Crystal	Space group	Functional	Calculated electronic band gap [eV]
BaPdZn2Si	I4mm, No. 107	HISS	0.00
Ge2Sn3	R3m	LC-ωPBE	4.02